DFT results

| Crystal | Symmetry | System | Method | Remark | Highest Γ-point phonon frequency [cm^-1] |
|---|---|---|---|---|---|
| SrSnS3 | R-3c | - | SevenNet-0 (machine-learned potential) | without LO-TO splitting | 332 |
| Ni1 Ru1 Sc2 | P4/mmm | at 10 GPa | DFT-PBEsol | without LO-TO splitting | 351 |
| LiInO$_2$ (lithium indate) | P3m1 | - | PET-OMAD-S (machine-learned potential) | without LO-TO splitting | 580 |
| Ba4 Bi1 O1 Sb1 | I4mm | - | DFT-r2SCAN | without LO-TO splitting | 235 |
| Sc1 Sr1 Zn4 | Pmmm | - | DFT-HSE06 | without LO-TO splitting | 207 |
| InAlSb2 | R3m | +1.6% uniaxial strain along [11-20], other dimensions held | DFT-r2SCAN | without LO-TO splitting | 315 |
| KInO2 | P63/mmc | - | DFT (LDA) | without LO-TO splitting | 510 |
| Mo1 Nb1 Ta1 W1 | F-43m | - | PET-OMat-S (machine-learned potential) | without LO-TO splitting | 235 |
| Pb4 S3 Se2 Sn1 | Imm2 | -1% biaxial strain in the (100) plane | DFT-r2SCAN | without LO-TO splitting | 222 |
| TiWIrAl3 | Amm2 | - | SevenNet-0 (machine-learned potential) | without LO-TO splitting | 296 |
| YCuMnGe2 | I-4m2 | - | MACE-MPA-0 (machine-learned potential) | without LO-TO splitting | 222 |
| Al2 Pd1 Se4 | P-42m | - | PET-OMAD-S (machine-learned potential) | without LO-TO splitting | 386 |
| Br2 Fr1 K1 | R-3m | - | DFT-PBEsol | without LO-TO splitting | 112 |
| Ca4 N1 P1 Te1 | Cmcm | on the lattice of Ca4NAsTe | DFT-r2SCAN | without LO-TO splitting | 492 |
| wurtz-stannite MgCu$_2$SiSe$_4$ | - | +2.4% uniaxial strain along [010] | DFT-PBEsol | without LO-TO splitting | 403 |
| 2H-gold | - | - | DFT-HSE06 | without LO-TO splitting | 138 |
| BaLa2Ni | R3m | - | MACE-MPA-0 (machine-learned potential) | without LO-TO splitting | 120 |
| Ni6 Si4 Ta1 | P-6m2 | - | PET-OMat-S (machine-learned potential) | without LO-TO splitting | 445 |
| Au1 Cu1 In4 Sc6 | I4/mmm | - | DFT-r2SCAN | without LO-TO splitting | 247 |
| Ba$_2$AlTaO$_6$ (barium aluminum tantalate) | Fm-3m | at 10 GPa | DFT-PBEsol | without LO-TO splitting | 838 |
| Rb1 S2 Y1 | R-3m | at 2 GPa | DFT-PBEsol | without LO-TO splitting | 280 |
| Zn4InGaO7 | P63/mmc | -3.6% biaxial strain in the (11-20) plane | DFT-PBEsol | without LO-TO splitting | 656 |
| LiSO$_3$F (lithium fluorosulfate) | C2/m | -1.5% biaxial strain in the (001) plane | rVV10 | without LO-TO splitting | 1265 |
| Cs1 I2 | C2/m | +2.25% shear strain between [010] and [100] | DFT-PBEsol | without LO-TO splitting | 159 |
| Nb2 Ru1 | P-3m1 | at 6 GPa | PET-OMAD-S (machine-learned potential) | without LO-TO splitting | 246 |
| Ga1 Ni2 Si1 | P4/mmm | - | PET-OMat-S (machine-learned potential) | without LO-TO splitting | 329 |
| rock-salt tantalum(IV) carbide | Fm-3m | - | MACE-MPA-0 (machine-learned potential) | without LO-TO splitting | 448 |
| Al4 Ru1 Ti1 | Cmmm | - | DFT-HSE06 | without LO-TO splitting | 429 |
| Cs1 K1 S1 | P4$_2$/mmc | - | SG4 | without LO-TO splitting | 176 |
| infinite-layer LaNiO$_2$ | - | -2% biaxial strain in the (100) plane | DFT-HSE06 | doubtful; without LO-TO splitting | 616 |
| Hf1 Ti2 Zn1 | P4/mmm | - | DFT-PBEsol | without LO-TO splitting | 236 |
| Ag5 Sc1 | P4/mmm | - | DFT-PBEsol | without LO-TO splitting | 203 |